Q: What does LDA give for Ca-doped wurtzite ZnO with Ca on 25% of cation sites ((0001) film, εxx = εyy = -2%, single SQS cell (Zn36Ca12O48), single ferroelectric domain) (remark: not checked against measurements)?
A: The piezoelectric constant e33 is 1.39 C/m², the piezoelectric constant e31 is -0.69 C/m², the piezoelectric constant e15 is -0.57 C/m² and the piezoelectric constant e31,f of a clamped film is -1.55 C/m².